Ba2LaRh (P4/nmm), (100) surface, 8.2 Å film / r²SCAN+rVV10 / surface energy 0.68 J/m²
tetragonal Au2SiTe4 (#121) / DFT-PBEsol (remark: without LO-TO splitting) / highest zone-center phonon 331 cm⁻¹
Cs2KRbTe2Se4 (Cm) / DFT (LDA) (remark: doubtful: it includes the strain energy of another functional's geometry) / energy of mixing from Cs2KRbTe6 and Cs2KRbSe6 in the Cm structure -59.12 meV/atom
rhombohedral In4Te2SeS (#160) / r²SCAN+D3(BJ) / lattice constant a 4.146 Å / lattice constant c 51.12 Å
monoclinic CsBC2F8 (010) (#11), 7.5 Å thin film / N12 (remark: doubtful: it includes the strain energy of another functional's geometry) / surface energy 0.03 J/m²
PbVO3Cl (Pnma), neutral O vacancy (2-fold site), 48-atom cell / PBEsol+DMFT (remark: doubtful: the result may have an error that comes from the set-up or the analysis) / largest lasting moment of a d shell in the paramagnet 0.518 μB / largest instantaneous moment of a d shell 1.580 μB
Rb2SbF5 (Cmcm), Pb substituting for Sb, 1 in 4 / r²SCAN+rVV10 / substitution energy 2.05 eV
monoclinic Bi2BaO4 (#12), sheet, layer count 1 / HSE06+D3(BJ) / calculated smallest direct gap 4.428 eV